Simulation summary

With EV93, we obtain for SrCaNF in R3m a mean clamped-ion dielectric constant of 4.143, an orientationally averaged refractive index in the long-wavelength limit of 2.035 and an optical birefringence (extraordinary minus ordinary) of -0.303.
With rVV10, we obtain for Mg3Ge2ZnO6 in Pm (using the Mg3Sn2ZnO6 cell parameters) a lowest zone-centre optic mode frequency (negative when imaginary) of -215.0 cm⁻¹.
Calculations on MnLiCsTe2 in I-4m2 ((001) in-plane biaxial strain of +1.6%) with WC (remark: not the ground state) yield a calculated E_gap of 0.65 eV.
Calculations on Pd3PtW2 in Pmm2 with GGA-PBEsol yield an E_f of -0.20 eV per atom.